Simulation summary

crystal & space group & functional & remark & mixing enthalpy with respect to C2/m Sc$_{2}$Ge$_{2}$O$_{7}$ and C2/m Sc$_{2}$Ti$_{2}$O$_{7}$ [meV atom⁻¹] \\
\hline
Sc$_{2}$TiGeO$_{7}$ & Cm, monoclinic & rigid-ion Morse (force field) & doubtful: the cell and its end members may not have kept one structure & 0.817 \\